## monoclinic Ag<sub>2</sub>AuBi<sub>2</sub>FrK<sub>2</sub> [C2/m]
HSE06 hybrid DFT results
volume: 35.2 Å³ per atom